Calculated properties

| compound | case | functional | remark | result |
|---|---|---|---|---|
| gas-phase reaction SbH3 → SbH + H2 | - | r2SCAN-D4//PBE0-D3(BJ) | not checked against measurements | ΔH_298K for the reaction 99.5 kJ/mol |
| gas-phase reaction ZnMe(nBu) → ZnHMe + C4H8 | C4H8: 1-butene | r2SCAN-D4//PBE0-D3(BJ) | not checked against measurements | ΔH_298K for the reaction 97.8 kJ/mol |
| gas-phase reaction CH3C(CH2)NCH2 → CH3CCH + CH2NH | - | PBE0-D3(BJ) | not checked against measurements | ΔH_298K of reaction 165.7 kJ/mol; ΔS_reaction (T = 298 K, P = 1 bar) 158 J/(mol K) |
| gas-phase reaction SiH2(NHtBu)2 → SiH(NHtBu) + tBuNH2 | - | CCSD(T)//PBE0-D3(BJ) | not checked against measurements | ΔH_298K for the reaction 208.3 kJ/mol |